Ba2SiO2S2 (P2_1/m, no. 11) / MACE-MPA-0 (machine-learned potential) / lowest q = 0 optical phonon frequency ν_opt (minus sign if imaginary): 39.78 cm^-1
ordered MgP0.5Sb1.5 (Cmc2_1, no. 36) / GAM / lowest q = 0 optical phonon frequency ν_opt (minus sign if imaginary): 28.56 cm^-1
C5H7N11O6 (P-1, no. 2) / r2SCAN+D3(BJ) / lowest q = 0 optical phonon frequency ν_opt (minus sign if imaginary): 36.31 cm^-1
Pt2NiAl3 (P-4m2, no. 115) / EAM (force field) / lowest q = 0 optical phonon frequency ν_opt (minus sign if imaginary): 20.62 cm^-1
Ca5Au4In (P4/mmm, no. 123) / SevenNet-0 (machine-learned potential) / lowest q = 0 optical phonon frequency ν_opt (minus sign if imaginary): 25.78 cm^-1
GeSn8C (R3m, no. 160) / PET-OMAD-S (machine-learned potential) / lowest q = 0 optical phonon frequency ν_opt (minus sign if imaginary): 20.38 cm^-1
C6H11F6N2P (P2_1/c, no. 14), at p = 2 GPa / HSE06+D3(BJ) / lowest q = 0 optical phonon frequency ν_opt (minus sign if imaginary): 36.05 cm^-1
Ta2W2Ir (I4/mmm) / GGA-PBEsol / lowest q = 0 optical phonon frequency ν_opt (minus sign if imaginary): 98.20 cm^-1
Mg3SeTe2 (P-3m1, no. 164) / GGA-PBEsol / lowest q = 0 optical phonon frequency ν_opt (minus sign if imaginary): 64.87 cm^-1
TaNbInB (P-3m1, no. 164) / GGA-PBEsol / lowest q = 0 optical phonon frequency ν_opt (minus sign if imaginary): 63.08 cm^-1
Zr3As4 (I-43d, no. 220) / PET-OMat-S (machine-learned potential) / lowest q = 0 optical phonon frequency ν_opt (minus sign if imaginary): 76.36 cm^-1
PbAuF5 (P-1, no. 2) / GGA-PBEsol / lowest q = 0 optical phonon frequency ν_opt (minus sign if imaginary): -59.64 cm^-1
SrTiN2O8 (C2/c, no. 15) / SevenNet-0+D3(BJ) (machine-learned potential) / lowest q = 0 optical phonon frequency ν_opt (minus sign if imaginary): 27.67 cm^-1
Hf2FeN (R-3m, no. 166) / MACE-MPA-0 (machine-learned potential) / lowest q = 0 optical phonon frequency ν_opt (minus sign if imaginary): 64.13 cm^-1
DyInSe2 (R-3m) / MACE-MPA-0 (machine-learned potential) / lowest q = 0 optical phonon frequency ν_opt (minus sign if imaginary): 38.28 cm^-1
HgCu5 (P-62m, no. 189) / PET-MAD-S 1.6 (machine-learned potential) / lowest q = 0 optical phonon frequency ν_opt (minus sign if imaginary): 98.80 cm^-1
TaCd (Cmme, no. 67) / GGA-PBEsol / lowest q = 0 optical phonon frequency ν_opt (minus sign if imaginary): 28.79 cm^-1
Sc2Ni9Ga (P4/mmm, no. 123) / GGA-PBEsol / lowest q = 0 optical phonon frequency ν_opt (minus sign if imaginary): 101.5 cm^-1
HfFeRhIn (F-43m) / GGA-PBEsol / lowest q = 0 optical phonon frequency ν_opt (minus sign if imaginary): 161.1 cm^-1
GaAl4SbAs4 (Imm2) / PET-OMAD-S (machine-learned potential) / lowest q = 0 optical phonon frequency ν_opt (minus sign if imaginary): 57.16 cm^-1
Ga3Al2As2Sb3 (I-4m2, no. 119) / GGA-PBEsol / lowest q = 0 optical phonon frequency ν_opt (minus sign if imaginary): 45.09 cm^-1
Mg3ZnTi2Si2O12 (P1, no. 1) / SevenNet-l3i5+D3(BJ) (machine-learned potential) / lowest q = 0 optical phonon frequency ν_opt (minus sign if imaginary): 114.3 cm^-1
HfZrS2Te2, 2D sheet / GGA-PBEsol / lowest q = 0 optical phonon frequency ν_opt (minus sign if imaginary): 63.00 cm^-1
Sr3ZnO4 (Pm-3m, no. 221) / rigid-ion Morse (force field) / lowest q = 0 optical phonon frequency ν_opt (minus sign if imaginary): -238.0 cm^-1
Sc2AgGa2 (P4/mbm, no. 127) / GGA-PBEsol / lowest q = 0 optical phonon frequency ν_opt (minus sign if imaginary): 61.59 cm^-1
Lu2Zn3Si (Fmmm, no. 69) / GGA-PBEsol / lowest q = 0 optical phonon frequency ν_opt (minus sign if imaginary): -34.11 cm^-1
Hf2FeSi (Amm2, no. 38) / MACE-MPA-0 (machine-learned potential) / lowest q = 0 optical phonon frequency ν_opt (minus sign if imaginary): 97.05 cm^-1
CdGa2S2Se2 (P1) / PET-OMat-S (machine-learned potential) / lowest q = 0 optical phonon frequency ν_opt (minus sign if imaginary): 69.33 cm^-1
LaGeBi2 (P4/mmm, no. 123) / GGA-PBEsol / lowest q = 0 optical phonon frequency ν_opt (minus sign if imaginary): 68.43 cm^-1
NbZr2Ru4Ge2Si2 (Immm, no. 71) / GGA-PBEsol / lowest q = 0 optical phonon frequency ν_opt (minus sign if imaginary): 96.38 cm^-1
monoclinic lanthanum dititanate / r2SCAN meta-GGA / lowest q = 0 optical phonon frequency ν_opt (minus sign if imaginary): 38.61 cm^-1 / average high-frequency dielectric constant: 5.169 / directionally averaged long-wavelength refractive index: 2.273
Cu8Ag3 (C2/m, no. 12) / SevenNet-0 (machine-learned potential) / lowest q = 0 optical phonon frequency ν_opt (minus sign if imaginary): 57.89 cm^-1